{"formula": "gas-phase dissociation MoCpH(CO)⁻ → MoCpH⁻ + CO", "xc": "ωB97M-V//ωB97X-D3(BJ)", "remark": "not checked against measurements; a ground state's spin is unsure", "energy change on dissociation at 0 K [eV]": 2.11}
{"formula": "the gas-phase dissociation Co(MeCp)(CO)⁻ → Co(CO)⁻ + MeCp", "xc": "ωB97M-V//ωB97X-D3(BJ)", "remark": "not checked against measurements; spin-contaminated", "energy change on dissociation at 0 K [eV]": 3.92}